Cu3BaO4 (space group Cmmm), arsenic substituting for copper (site 2 of 2), 1 of 12 replaced
functional: optPBE-vdW
remark: doubtful: the moment doesn't fit the electron count, so bands are partly filled on this k-mesh
total magnetization of the cell: 2.304 μ_B
largest local magnetic moment (spin contribution): 0.423 μ_B

TaTiHf2N (space group P4/mmm), neutral vacant tantalum site, 40-atom cell, chemical potentials of the pure elements
functional: WC
remark: doubtful: it includes the strain energy of another functional's geometry
E_form: 1.94 eV

Zr5C3N2 (space group R-3m), neutral H interstitial, 40-atom cell, from the pure elements
functional: PBEsol
E_form: 0.89 eV

YTaO4 (space group Pmn21), (110) surface, 9.7 Å film
functional: r2SCAN
remark: doubtful: the cells may differ in a second way, such as a distortion that only some of them made, so their differences needn't come from the stated change
E_vac − E_CBM: 2.35 eV

ZrLiSe2, (11-20) slab, roughly 11 angstroms thick
functional: r2SCAN
work function: 4.18 eV

Cr3W (space group Fm-3m), neutral oxygen interstitial defect, 32 atoms per supercell
functional: BEEF-vdW
remark: doubtful
density of states N(E) averaged over approximately EF ± 0.4 eV: 0.833 states/eV per atom

VTi2CN2 (space group I4mm)
functional: r2SCAN
density of states N(E) averaged over approximately EF ± 0.4 eV: 0.471 states/eV per atom

PtPd6Ag2 (space group C2/m)
functional: EAM (force field)
volume per atom: 15.1 Å³ per atom

B2 IrAl (space group Pm-3m), Li substituting for Al, 1 in 16
functional: r2SCAN+rVV10
density of states N(E) averaged over approximately EF ± 0.4 eV: 0.106 states/eV per atom

Pd2RhFe3(100) surface (space group Cmmm), film 7.5 angstroms in thickness
functional: PBEsol
E_surf: 2.28 J/m^2

Mo2TiZrC4 (space group C2/m)
functional: PBEsol
volume per atom: 10.6 Å³ per atom

In7NP6 (space group Imm2), neutral vacant indium site (site 3 of 4), 28-atom cell, chemical potentials of the pure elements
functional: HSE06
remark: doubtful: it includes the strain energy of another functional's geometry
E_form: 5.06 eV

ordered GaP0.5As0.5, (010) slab, thickness ≈ 14 Å, indexed as {11-20} in the underlying hexagonal cell
functional: LDA
ionization potential (IP): 5.06 eV

NiPt5(10-10) surface (space group P-62m), film 16.3 angstroms in thickness
functional: PBEsol
average distance from each atom to its closest neighbor: 2.626 Å
slab thickness between the outermost nuclei: 14.74 Å
min. internuclear distance: 2.573 Å

RhLaGe(110) surface (space group I4_1md), film 6.1 angstroms in thickness
functional: BEEF-vdW
work function: 2.73 eV

Pb7Se6Te (space group C2/m)
functional: r2SCAN
ΔHf: -0.65 eV per atom